compound & symmetry & system & theory & remark & defect density required to reduce the lattice thermal conductivity by 10% at 300 K [cm^-3] & defect density required to reduce the lattice thermal conductivity by 50% at 300 K [cm^-3] \\
\hline
4H-SiC & P63mc & La on C's site, 4H polytype, hexagonal (h) C site, charge +3, La relaxed off the site, no free-carrier scattering, averaged over directions & PBEsol (partly with r2SCAN force constants) + T-matrix and Boltzmann transport & the same calculation in r2SCAN missed its lab check on dopants that give free carriers; the defect's scattering is probably a little low; from a small supercell, whose images affect the defect strongly & 8.4e+17 & 1.5e+19 \\